DFT results

Within r²SCAN, Ir1 O4 Sr1 [Cmc2₁] is found to have an electron DOS effective mass of 1.8 m_0, a NC (300 K) of 6.1e+19 cm^-3, a separation between the lowest conduction band and the next one of the same spin of 0.00 eV, a hole effective mass of 2.4 m_0, a mdh* of 7.1 m_0 and an effective DOS Nv (T = 300 K) of 4.8e+20 cm^-3.
Within r2SCAN+U, TlAg2UCl8 [P-1] is found to have an electron DOS effective mass of 7.9 m_0, a NC (300 K) of 5.6e+20 cm^-3, a separation between the lowest conduction band and the next one of the same spin of 0.00 eV, an exchange splitting between the conduction band minima of the two spin channels of 0.49 eV, a hole effective mass of 3.5 m_0 and a mdh* of 4.5 m_0.
C₇H₁₂ClNO₆ [P1̄] was studied in r2SCAN+rVV10, where its electron DOS effective mass equals 4.4 m_0, its NC (300 K) equals 2.3e+20 cm^-3, its ΔE to next CB equals 0.28 eV, its hole effective mass equals 17 m_0, its mdh* equals 10 m_0 and its effective DOS Nv (T = 300 K) equals 8.5e+20 cm^-3.
O11 P2 Te3 [P2₁/c] was studied in r²SCAN, where its electron DOS effective mass equals 3.7 m_0, its NC (300 K) equals 1.8e+20 cm^-3, its ΔE to next CB equals 0.00 eV, its hole effective mass equals 7.3 m_0, its mdh* equals 8.6 m_0 and its effective DOS Nv (T = 300 K) equals 6.3e+20 cm^-3.
C₁₂H₁₅ClO₃ [P1̄] was studied in r2SCAN+rVV10, where its electron DOS effective mass equals 11 m_0, its NC (300 K) equals 8.6e+20 cm^-3, its ΔE to next CB equals 0.28 eV, its hole effective mass equals 26 m_0, its mdh* equals 15 m_0 and its effective DOS Nv (T = 300 K) equals 1.5e+21 cm^-3.
Within r²SCAN, Y3Ag3TiS8 [R-3m] is found to have an electron DOS effective mass of 5.8 m_0, a NC (300 K) of 3.5e+20 cm^-3, a ΔE to next CB of 0.00 eV, a hole effective mass of 0.70 m_0, a mdh* of 2.4 m_0 and an effective DOS Nv (T = 300 K) of 9.1e+19 cm^-3.
Nb2 O9 Sr4 [C2/c] was studied in r²SCAN, where its electron DOS effective mass equals 3.2 m_0, its NC (300 K) equals 1.4e+20 cm^-3, its ΔE to next CB equals 0.04 eV, its hole effective mass equals 17 m_0, its mdh* equals 12 m_0 and its effective DOS Nv (T = 300 K) equals 1e+21 cm^-3.
olivine MgCoSiO₄ was studied in r2SCAN+U, where its electron DOS effective mass equals 17 m_0, its NC (300 K) equals 1.7e+21 cm^-3, its separation between the lowest conduction band and the next one of the same spin equals 0.00 eV, its hole effective mass equals 3.3 m_0, its mdh* equals 4.1 m_0 and its effective DOS Nv (T = 300 K) equals 2.1e+20 cm^-3.
Ba3Y2MoO9 [P-3m1] was studied in r²SCAN, where its electron DOS effective mass equals 4.7 m_0, its NC (300 K) equals 2.5e+20 cm^-3, its ΔE to next CB equals 0.07 eV, its hole effective mass equals 2.1 m_0, its mdh* equals 2.4 m_0 and its effective DOS Nv (T = 300 K) equals 9.5e+19 cm^-3.
Within r²SCAN, BaGaAlO4 [C2] is found to have an electron DOS effective mass of 0.43 m_0, a NC (300 K) of 7.1e+18 cm^-3, a ΔE to next CB of 1.89 eV, a hole effective mass of 3.5 m_0, a mdh* of 3.9 m_0 and an effective DOS Nv (T = 300 K) of 2e+20 cm^-3.
Within r2SCAN+rVV10, C₂H₄O₂N₂ [P2₁/c] is found to have an electron DOS effective mass of 1.3 m_0, a NC (300 K) of 3.6e+19 cm^-3, a ΔE to next CB of 0.69 eV, a hole effective mass of 3.0 m_0, a mdh* of 4.3 m_0 and an effective DOS Nv (T = 300 K) of 2.2e+20 cm^-3.
Within r2SCAN+rVV10, S4 Sn1 Sr3 [I4/mmm] is found to have an electron DOS effective mass of 0.58 m_0, a NC (300 K) of 1.1e+19 cm^-3, a ΔE to next CB of 0.04 eV, a hole effective mass of 0.18 m_0, a mdh* of 0.56 m_0 and an effective DOS Nv (T = 300 K) of 1.1e+19 cm^-3.
Bi2 Na3 P1 Sr3 [P6̄2m] was studied in r2SCAN+rVV10, where its electron DOS effective mass equals 0.13 m_0, its NC (300 K) equals 1.2e+18 cm^-3, its ΔE to next CB equals 0.30 eV, its hole effective mass equals 0.31 m_0, its mdh* equals 0.69 m_0 and its effective DOS Nv (T = 300 K) equals 1.4e+19 cm^-3.
Within r2SCAN+U+rVV10, Br6 K1 Pu1 V1 [P3̄1c] is found to have an electron DOS effective mass of 22 m_0, a NC (300 K) of 2.6e+21 cm^-3, a separation between the lowest conduction band and the next one of the same spin of 0.00 eV, an exchange splitting between the conduction band minima of the two spin channels of 1.66 eV, a mdh* of 21 m_0 and an effective DOS Nv (T = 300 K) of 2.4e+21 cm^-3.
Ba1 Bi1 K1 [P6₃/mmc] was studied in r2SCAN+rVV10, where its electron DOS effective mass equals 0.15 m_0, its NC (300 K) equals 1.5e+18 cm^-3, its ΔE to next CB equals 0.81 eV, its hole effective mass equals 0.16 m_0, its mdh* equals 0.21 m_0 and its effective DOS Nv (T = 300 K) equals 2.3e+18 cm^-3.
Within r2SCAN+U+rVV10, K2NaCrCl6 [Fm-3m] is found to have an electron DOS effective mass of 1.9 m_0, a NC (300 K) of 6.6e+19 cm^-3, a separation between the lowest conduction band and the next one of the same spin of 0.18 eV, a hole effective mass of 2.2 m_0, a mdh* of 7.3 m_0 and an effective DOS Nv (T = 300 K) of 5e+20 cm^-3.